With r2SCAN+rVV10 with HSE06 band edges, we obtain for the cubic NaF (100)/tetragonal CuInSe₂ (110) heterojunction a valence-band edge of NaF above that of CuInSe₂ of -4.43 eV and a conduction-band edge of NaF above that of CuInSe₂ of 3.67 eV. With r2SCAN+rVV10 with HSE06 band edges, we obtain for the monoclinic V₂Se₉ (110)/cubic BaSnO₃ (100) heterojunction a valence-band edge of V₂Se₉ above that of BaSnO₃ of 1.61 eV and a conduction-band edge of V₂Se₉ above that of BaSnO₃ of 0.559 eV. Calculations on the tetragonal AgAlS₂ (101)/cubic PbSe (110) heterojunction with r2SCAN+rVV10 with HSE06 band edges yield a valence-band edge of AgAlS₂ above that of PbSe of -1.01 eV and a conduction-band edge of AgAlS₂ above that of PbSe of 1.87 eV. With r2SCAN+rVV10 with HSE06 band edges, we obtain for the rhombohedral AlF₃ (0001)/ilmenite-type CaSnO₃ (0001) heterojunction a valence-band edge of AlF₃ above that of CaSnO₃ of -8.56 eV and a conduction-band edge of AlF₃ above that of CaSnO₃ of -2.62 eV. Calculations on the cubic SrTiO₃ (100)/rhombohedral YOF (0001) heterojunction with r2SCAN+rVV10 with HSE06 band edges yield a valence-band edge of SrTiO₃ above that of YOF of 0.566 eV and a conduction-band edge of SrTiO₃ above that of YOF of -2.76 eV. Calculations on C2/m MnPS3(001) on R-3 CaPtF6(01-12) with r2SCAN+rVV10 with HSE06 band edges yield a valence-band edge of MnPS₃ above that of CaPtF₆ of 2.28 eV and a conduction-band edge of MnPS₃ above that of CaPtF₆ of 0.621 eV. With r2SCAN+rVV10 with HSE06 band edges, we obtain for the tetragonal CuInS₂ (101)/cubic Si (111) heterojunction, fit 3 a valence-band edge of CuInS₂ above that of Si of -0.529 eV and a conduction-band edge of CuInS₂ above that of Si of -0.457 eV. Measurements on the interface of Si with CuInS2 find a valence band offset of 0.08 eV (in size, core-level XPS). Calculations on F-43m GaAs(110) on P-1 Te3SeO8(001) with r2SCAN+rVV10 with HSE06 band edges yield a valence-band edge of GaAs above that of Te₃SeO₈ of 2.02 eV and a conduction-band edge of GaAs above that of Te₃SeO₈ of -0.596 eV. With r2SCAN+rVV10 with HSE06 band edges, we obtain for the rhombohedral InF₃ (10-14)/tetragonal Ba₂HfS₄ (001) heterojunction a valence-band edge of InF₃ above that of Ba₂HfS₄ of -4.27 eV and a conduction-band edge of InF₃ above that of Ba₂HfS₄ of 0.544 eV. Calculations on the rhombohedral KLaS₂ (10-14)/cubic Si (100) heterojunction with r2SCAN+rVV10 with HSE06 band edges yield a valence-band edge of KLaS₂ above that of Si of -1.61 eV and a conduction-band edge of KLaS₂ above that of Si of 0.716 eV. Calculations on the hexagonal LaSeF (0001)/trigonal ZrS₂ (0001) heterojunction with r2SCAN+rVV10 with HSE06 band edges yield a valence-band edge of LaSeF above that of ZrS₂ of 1.34 eV and a conduction-band edge of LaSeF above that of ZrS₂ of 2.12 eV. Calculations on the trigonal PtS₂ (0001)/orthorhombic ZnCl₂ (010) heterojunction with r2SCAN+rVV10 with HSE06 band edges yield a valence-band edge of PtS₂ above that of ZnCl₂ of 2.09 eV and a conduction-band edge of PtS₂ above that of ZnCl₂ of -2.28 eV. Calculations on the rhombohedral CrBr₃ (0001)/hexagonal ZnO (0001)B heterojunction, fit 2 with r2SCAN+rVV10 with HSE06 band edges yield a valence-band edge of CrBr₃ above that of ZnO of -1.42 eV and a conduction-band edge of CrBr₃ above that of ZnO of -0.944 eV. Calculations on the cubic GaN (110)/rhombohedral Sb₂Te₃ (0001) heterojunction with r2SCAN+rVV10 with HSE06 band edges yield a valence-band edge of GaN above that of Sb₂Te₃ of -1.38 eV and a conduction-band edge of GaN above that of Sb₂Te₃ of 1.41 eV. Calculations on the chalcopyrite MgGeAs₂ (110)/rhombohedral RbSmO₂ (10-11) heterojunction with r2SCAN+rVV10 with HSE06 band edges (remark: 4f levels left out) yield a valence-band edge of MgGeAs₂ above that of RbSmO₂ of 2.67 eV and a conduction-band edge of MgGeAs₂ above that of RbSmO₂ of -0.703 eV. Calculations on the tetragonal K₂HgO₂ (110)/anosovite-type Ta₃N₅ (001) heterojunction with r2SCAN+rVV10 with HSE06 band edges yield a valence-band edge of K₂HgO₂ above that of Ta₃N₅ of -1.80 eV and a conduction-band edge of K₂HgO₂ above that of Ta₃N₅ of -0.750 eV.